5-layer stack of MoS2 in AbA CaC AbA CaC AcA stacking, registry given bottom first, anions in caps / optB86b-vdW (remark: not checked against measurements) / valence band maximum relative to the vacuum above: -5.472 eV / conduction band minimum relative to the vacuum above: -4.501 eV